Simulation summary

TaVW6 in Cmmm was studied in r2SCAN meta-GGA, where its calculated bandgap equals 0.00 eV.
Within r2SCAN meta-GGA, Ag2ZnSiO4 in Pc (-1.6% equibiaxial strain in (001)) is found to have a calculated bandgap of 1.00 eV.